Task: estimate the rev-vdW-DF2 result for atomic O adsorbed on Mo(110) precovered with 2.9 (CH3)3CN per nm² (1.75 nm² cell).
Answer: shortest adsorbate-to-substrate O–Mo bond distance 2.05 Å

Task: estimate the rev-vdW-DF2 result for Cr_ad on free-standing ML 2H-WS2 (remark: such values missed their lab check).
Answer: donor level (+/0) above Ev 1.04 eV, donor level (+/0) below Ec 0.82 eV and position of the +1/0 defect transition level relative to E_vac -4.89 eV

Task: estimate the r2SCAN+rVV10 result for Cs adatom on a free-standing 1H-WSe2 monolayer with a V_Se2 column vacancy (top and bottom Se of the same column missing) (remark: not checked against measurements).
Answer: energy barrier for passing through the monolayer from the landing site 6.36 eV

Task: estimate the PBE0-D3(BJ)//ωB97X-D3(BJ) result for gaseous Se(SiH3)Cl (name: chloro(silyl)selenium) (remark: not checked against measurements).
Answer: vertical ionization energy 9.11 eV, ionization energy (adiabatic) 8.86 eV, VEA 0.63 eV, EA_ad 1.97 eV and vertical detachment energy of the anion 3.46 eV

Task: estimate the HISS result for Ni at an interstitial site (Ni_i) in gallium nitride (GaN) (net spin 2 μB at charge +2 and 1 μB at charge +1) (remark: the carrier changes its orbital on the way; such barriers missed their lab check, and real ones can be far lower).
Answer: Marcus barrier for electron capture in charge state +2 0.63 eV, classical hole-capture energy barrier from the crossing of the configuration-coordinate curves, initial charge +1 0.08 eV and Marcus barrier height for hole trapping at the defect with charge +1 0.07 eV

Q: What does PBEsol (partly with r2SCAN force constants) + T-matrix and Boltzmann transport give for N on O's site in MgO [Fm-3m] (charge +1, 2 unpaired electrons, no free-carrier scattering, 1e20 defects/cm³) (remark: the same calculation in r2SCAN missed its lab check on dopants that give free carriers; the defect's scattering is probably a little low; leaves out scattering by the defect's spin or reorientation; sensitive to a small gap between the defect's levels)?
A: The avg. phonon-defect scattering rate (ΔIFC only, f = 2 THz) is 9.7 ns⁻¹, the avg. phonon-defect scattering rate (ΔIFC only, f = 3 THz) is 160 ns⁻¹, the avg. phonon-defect scattering rate (ΔIFC only, f = 4 THz) is 130 ns⁻¹, the avg. phonon-defect scattering rate (ΔIFC only, f = 6 THz) is 87 ns⁻¹, the avg. phonon-defect scattering rate (ΔIFC only, f = 8 THz) is 120 ns⁻¹ and the avg. phonon-defect scattering rate (ΔIFC only, f = 12 THz) is 140 ns⁻¹.

Q: What does DFT (r2SCAN) give for a free-standing [10-10] NW (diameter 1.15 nm) of Ru [No. 194] (36 atoms per repeat) (remark: magnetic here, unlike the bulk, perhaps spuriously; functionals differ widely on its moments)?
A: The maximum magnetic moment per atomic site is 1.13 Bohr magnetons, the algebraically smallest magnetic moment on any atom (largest moment defined as positive) is -0.32 Bohr magnetons and the net magnetic moment per 36-atom cell (sum of atomic moments) is 7.14 Bohr magnetons.

Task: estimate the ωB97M(2) with measured sublimation enthalpies and rev-vdW-DF2's formation energy of the solid result for the reaction Al(CH3CH(CH2)CH3)3(g) + CoH(PF3)4(g) → CoAl(s) + 3 CH3C(CH2)CH3(g) + 4 PF3(g) + 2 H2(g) (remark: the same calculation in ωB97M-V missed its lab check).
Answer: ΔH(298 K) of reaction 4.92 eV

Q: What does ωB97M-V//ωB97X-D3(BJ) give for gaseous ZrCl (name: zirconium monochloride) (remark: a ground state's spin is unsure)?
A: The vertical ionization energy is 6.63 eV.

Task: estimate the transition-state theory on RPBE with PBEsol's prefactor result for an individual Cu ad-atom on Cu(100) whose topmost layer has one in four atoms replaced by Ru (remark: not checked against measurements; the slab's magnetism may be an artefact; the added element's arrangement is assumed; the prefactor is assumed, and may be tenfold off).
Answer: Γex per path for adatom exchange with a surface atom at 25 °C 26 s⁻¹, Γex per path for adatom exchange with a surface atom at 100 °C 4400 s⁻¹, Γex per path for adatom exchange with a surface atom at 250 °C 1.6e+06 s⁻¹ and Γex per path for adatom exchange with a surface atom at 400 °C 4.1e+07 s⁻¹

Q: What does harmonic transition-state theory on optB88-vdW//rev-vdW-DF2 give for the reaction Ir(EtCp)(cod)* → Ir(cyclo[C(CHCH3)CHCHCHCH])(cod)* + H* on Ir(111) precovered with 1.2 (EtCp) per nm² (1.61 nm² cell, cod: 1,5-cyclooctadiene) (remark: the same calculation in rev-vdW-DF2 missed its lab check on clean surfaces' barriers; the barrier may be too high, as the path starts above the reactants' lowest state; may be too fast, as any rise to the separated fragments isn't counted)?
A: The log10 kf(200 °C) in s⁻¹ is 1.7, the log10 kf(300 °C) in s⁻¹ is 3.5 and the log10 kf(400 °C) in s⁻¹ is 4.8.

Task: estimate the DFT (PBEsol) result for wurtzite AlN alloyed with La at 16.7% of the cation sites ((0001) film at +2% biaxial strain, one quasi-random Al40La8N48 cell) (remark: not checked against measurements).
Answer: longitudinal bulk acoustic wave velocity along the c axis, open circuit 8.23 km s⁻¹

Task: estimate the DFT (r2SCAN) result for an extra In atom in amorphous SiO2 of ordinary density, built by bond switching (mean over cells' lowest sites) (remark: not checked against measurements; the glass is a bond-switching model).
Answer: donor level (+/0) above Ev 4.94 eV

Q: What does r2SCAN + T-matrix give for Ga at the B position (Ga_B) in zinc-blende BP (neutral) (remark: not checked against measurements)?
A: The ν_res for phonon scattering is 4.7 THz.

Q: What does optB88-vdW//r2SCAN+rVV10 give for MoCl5 adsorbed on a full inhibitor layer of pinacolborane (bound by HBpin + H* → BC6H12O2* + H2; 1.7 per nm²), less one molecule per cell, on amorphous Si3N4 with 4.3 NH2 and 4.3 NH per 100 Å² of surface (1.16 nm² cell) (remark: not checked against measurements; one patch of a glass that a learned potential made; the slab has a lower form)?
A: The energy of molecular adsorption, with negative values meaning bound is -1.76 eV.

Task: estimate the PBEsol on HSE06 geometries result for a vacancy on the O sublattice (V_O) in quartz-type GeO2 (charge +1, spin 1/2, about C1 symmetry, nucleus: Ge with 4 O at 1.74 to 1.75 Å, 3.18 Å from the atom with the most spin) (remark: this charge is never the stable one; the isotropic part lacks core polarization).
Answer: isotropic component of the germanium-73 hyperfine tensor -31.1 MHz and b(⁷³Ge) (hyperfine tensor with A∥ = a + 2b) -1.11 MHz

Q: What does HSE06 on r2SCAN geometries give for an O atom (bonded to 2 Ga and 1 Zn; 2.87 Å from the defect) at an O vacancy holding one H (charge -1; as H on metal; the missing O was bonded to 2 In, 1 Ga and 1 Zn; nearest metals In at 1.9 Å, Ga at 1.9 Å, Zn at 2.0 Å, In at 2.7 Å and Ga at 3.6 Å) in amorphous InGaZnO4 (cooled at 270 K/ps) (remark: such values missed their lab check; a learned potential made the glass; it may ionize in a larger cell; metals trap two of the electrons, and in HSE06 such forms are almost never as stable as charge +1)?
A: The ¹⁷O NMR quadrupolar coupling parameter C_Q is 5.90 MHz.

Task: estimate the PBE0-D3(BJ) result for gaseous Y(nPr)3.
Answer: Y-C internuclear separation (center-ligand) 2.343 Å, IAO atomic charge at the Y centre 1.18 e and Bader charge of the central Y atom 1.95 e

Task: estimate the r2SCAN on r2SCAN+rVV10 geometries result for the adsorbed product of the step N-AlMeCl* + NH3 → N-AlCl(NH2)* + CH4 (earlier: AlMe2Cl monomer binds at N-H and loses Me as CH4) on AlN(10-10) with 1 ML of NH2 on Al and 1 ML of H on N (1 ML = one per top-layer atom of that element) (coverage 1.08 per nm²) (remark: the product may have lower forms).
Answer: adsorbate-induced vacuum level shift relative to the adsorbate-free surface 0.39 eV

Q: What does hybrid DFT (HSE06) give for In on Hf's site next to a vacancy of O in monoclinic HfO2 [P21/c] (charge 0, spin 1/2, on the O site with 3 Hf at a mean 2.08 Å, about C1 symmetry, nucleus: Hf with 6 O at 2.03 to 2.16 Å, 3.86 Å from the atom with the most spin) (remark: this charge is never the stable one; the isotropic part lacks core polarization)?
A: The isotropic hyperfine coupling constant of ¹⁷⁷Hf is 59.4 MHz and the axial part (A∥ − A_iso)/2 of the ¹⁷⁷Hf hyperfine tensor is 5.99 MHz.

Task: estimate the binary-encounter-Bethe (BEB) theory on Hartree-Fock orbitals with an ωB97M-V threshold result for gaseous GaF2Br (name: bromodifluorogallium) (remark: not checked against measurements).
Answer: total electron-impact ionization cross section at the peak 7.64 Å² and electron impact energy at maximum σ_ion 91 eV

Q: What does B2GP-PLYP-D3(BJ)//ωB97X-D3(BJ) give for gaseous BClI (name: chloroiodoboron) (remark: not checked against measurements)?
A: The vertical ionization energy is 8.18 eV, the VEA is 0.76 eV, the EA_ad is 1.55 eV and the vertical detachment energy of the anion is 2.42 eV.

Task: estimate the CCSD(T)//ωB97X-D3(BJ) result for the gas-phase dissociative ionization e⁻ + MeCH=NH → CH3CNH⁺ + H + 2 e⁻ (parent molecule: ethanimine).
Answer: 0 K thermochemical threshold energy 10.27 eV

Task: estimate the r2SCAN+rVV10//rev-vdW-DF2 result for adsorbed Mo(PF3)3 on Si-terminated tetragonal MoSi2(112) (remark: the same calculation in rev-vdW-DF2 missed its lab check).
Answer: formation energy relative to Mo(s), HF(g), PH3(g) and H2(g) -8.31 eV